compound	symmetry	theory	result
Rb2YbNb2O7	I4/mmm, #139	r²SCAN	interband ε2 (0.5 eV) 1.1; interband ε2 (0.75 eV) 1.3; interband ε2 (1 eV) 0.90; interband ε2 (1.25 eV) 0.65; interband ε2 (1.5 eV) 0.41; interband ε2 (2 eV) 0.53
La2Cu2Zn	Cmmm, #65	r²SCAN	interband ε2 (0.5 eV) 78; interband ε2 (0.75 eV) 59; interband ε2 (1 eV) 40; interband ε2 (1.25 eV) 34; interband ε2 (1.5 eV) 25; interband ε2 (2 eV) 14
Cu2PdAsSe4	I-4, #82	r²SCAN	interband ε2 (3 eV) 7.9; interband ε2 (5 eV) 5.2
La4GeTeS2	P2/m	r²SCAN+rVV10	interband ε2 (0.5 eV) 20; interband ε2 (0.75 eV) 9.5; interband ε2 (1 eV) 6.2; interband ε2 (1.25 eV) 6.2; interband ε2 (1.5 eV) 7.4; interband ε2 (2 eV) 5.8
YPt2GeSi	P4/nmm	r²SCAN	interband ε2 (0.5 eV) 41; interband ε2 (0.75 eV) 25; interband ε2 (1 eV) 23; interband ε2 (1.25 eV) 20; interband ε2 (1.5 eV) 15; interband ε2 (2 eV) 10
LaScGaAl	F-43m, #216	r²SCAN	interband ε2 (0.5 eV) 7.1; interband ε2 (0.75 eV) 24; interband ε2 (1 eV) 34; interband ε2 (1.25 eV) 40; interband ε2 (1.5 eV) 41; interband ε2 (2 eV) 28
Sc2Pd2Ga3Ge	Cm, #8	r²SCAN	interband ε2 (0.5 eV) 45; interband ε2 (0.75 eV) 30; interband ε2 (1 eV) 32; interband ε2 (1.25 eV) 31; interband ε2 (1.5 eV) 28; interband ε2 (2 eV) 22
K3Hg4F12	Im-3	r²SCAN	interband ε2 (3 eV) 0.02; interband ε2 (5 eV) 2.8
ThCoSn	P-62m	r²SCAN	interband ε2 (3 eV) 22; interband ε2 (5 eV) 9.7
Pt2TiSn	Cmcm, #63	r²SCAN	interband ε2 (3 eV) 17; interband ε2 (5 eV) 10
Sc3Ni2Rh	P4/mmm, #123	r²SCAN	interband ε2 (3 eV) 10; interband ε2 (5 eV) 12
CaNi2Sb	R-3m, #166	r²SCAN	interband ε2 (0.5 eV) 34; interband ε2 (0.75 eV) 17; interband ε2 (1 eV) 8.7; interband ε2 (1.25 eV) 15; interband ε2 (1.5 eV) 14; interband ε2 (2 eV) 10